Calculated properties

Crystal; Symmetry; Case; Theory; Strain along the (0001) plane normal [%]
silicon carbide; P6_3mc; (0001) biaxial strain, ε = +0.5%; PBEsol; -0.104
CuNiSe2 (copper nickel selenide); P3m1; (0001) biaxial strain, ε = -2%; r2SCAN; 1.690
CoNi3Si8; R-3m; +0.5% biaxial strain in the (0001) plane; PBE; -0.326
Ti2CN; R-3m; +1% biaxial strain in the (0001) plane; PBEsol; -0.584
MoWS4; P-6m2; -1% biaxial strain in the (0001) plane; PBE+D3(BJ); 0.341
MgZn3Se4 (magnesium zinc selenide); P3m1; (0001) biaxial strain, ε = +3%; PBE; -1.839
TaMoS2Se2; P-6m2; (0001) biaxial strain, ε = -3%; PBE+D3(BJ); 0.954
Ga7Te10 (gallium telluride); R32; (0001) biaxial strain, ε = -2%; PBE; 0.741
GePbCSn; P3m1; (0001) biaxial strain, ε = +3%; PBEsol; -1.401
VSn2S6 (vanadium tin sulfide); P-3m1; (0001) biaxial strain, ε = -2%; PBE+D3(BJ); 1.727
Mg2CdPAs; P3m1; (0001) biaxial strain, ε = -1.2%; PBE; 0.791
AuCu9Ga2 intermetallic; P3m1; (0001) biaxial strain, ε = -1.6%; PBE; 1.567
MgZn2O3; P3m1; +2.25% biaxial strain in the (0001) plane; PBE; -2.393
Cd4S3Te; P3m1; (0001) biaxial strain, ε = -2.4%; PBEsol; 2.182
Co3Mn2S2 (cobalt manganese sulfide); R-3m; (0001) biaxial strain, ε = -4.5%; PBEsol; 4.197
FeCo6; R-3m; +1.5% biaxial strain in the (0001) plane; PBEsol; -0.852
tsumoite (bismuth monotelluride); -; (0001) biaxial strain, ε = -0.8%; PBE+D3(BJ); 0.867
LaYO3; P-3m1; -0.8% biaxial strain in the (0001) plane; LDA; 0.987
HfTa2NbN4 (hafnium tantalum niobium nitride); P-6m2; (0001) biaxial strain, ε = +3.6%; PBEsol; -1.972
Cr4AlSnC2 (chromium aluminum tin carbide); P-6m2; (0001) biaxial strain, ε = +1.2%; PBEsol; -0.842
Zn2Ga3AlO8 (zinc gallium aluminum oxide); R-3m; (0001) biaxial strain, ε = +0.75%; PBEsol; -0.491
InGaAlSb3 (indium gallium aluminum antimonide); P3m1; (0001) biaxial strain, ε = -2.4%; PBEsol; 1.350
Ti5CN4; R-3m; (0001) biaxial strain, ε = +1%; PBEsol; -0.653
Ta2NbWC4 (tantalum niobium tungsten carbide); P-6m2; (0001) biaxial strain, ε = -2%; r2SCAN; 0.744
InGa3TeSe3; P3m1; (0001) biaxial strain, ε = -1.5%; PBE+D3(BJ); 0.849
Ag2TaNbO6 (silver tantalum niobium oxide); R3; (0001) biaxial strain, ε = +1%; PBEsol; -1.102
Co9Cu5 intermetallic; P3m1; (0001) biaxial strain, ε = -0.8%; PBEsol; 0.512
MgMn6Sn6; P6/mmm; -1% biaxial strain in the (0001) plane; PBEsol; 0.502
LiFe6SnGe3; R3m; -0.8% biaxial strain in the (0001) plane; PBEsol; 0.589
β-germanium nitride; -; (0001) biaxial strain, ε = -0.75%; PBEsol; 0.361
TaNBr; P-3m1; (0001) biaxial strain, ε = +3%; PBE+D3(BJ); -1.751
SnGe9Si2; P3m1; -1.2% biaxial strain in the (0001) plane; PBEsol; 0.565